## Pt₃SSe₅ (space group P3m1), neutral Se_S, calculated in a cell of 36 atoms
PBE+D3(BJ) results
DOS within ~0.4 eV of E_F: 0.245 states/eV per atom

## Cd-Ag-In compound Cd₃Ag₃In₂ (space group Fmmm)
DFT-PBE results
DOS within ~0.4 eV of E_F: 0.344 states/eV per atom
mixing energy relative to Ag₃In and Cd₃In in the Pm-3m structure: 15.46 meV/atom

## TaWS3Te (space group P3m1), neutral S interstitial, 24-atom cell
DFT (LDA) results
DOS within ~0.4 eV of E_F: 0.554 states/eV per atom

## tantalum niobium vanadium carbide TaNb₂VC₃ (space group R3m), neutral v_Ta, calculated in a cell of 28 atoms
DFT-PBEsol results
DOS within ~0.4 eV of E_F: 0.523 states/eV per atom

## MnFe2Si (space group Fm-3m), Mg substituting for Mn, 1 in 8
DFT-r2SCAN results
remark: doubtful
DOS within ~0.4 eV of E_F: 0.500 states/eV per atom
spin polarization near the Fermi level: 75.64 %
net spin magnetization integrated over the cell: 19 Bohr magnetons
maximum spin magnetic moment on a single atom: 2.830 Bohr magnetons

## In-Bi compound InBi (space group P4/nmm), Sn_Bi, 25% Sn-doped, under +0.5% (001) epitaxial strain
DFT (LDA) results
DOS within ~0.4 eV of E_F: 0.489 states/eV per atom

## GeSiW (space group Amm2), neutral V_Ge (next to 2 Ge, 3 Si and 5 W), calculated in a cell of 24 atoms
DFT-PBEsol results
DOS within ~0.4 eV of E_F: 0.353 states/eV per atom

## cobalt nickel silicide CoNiSi₄ (space group R-3m)
DFT-PBE results
DOS within ~0.4 eV of E_F: 0.194 states/eV per atom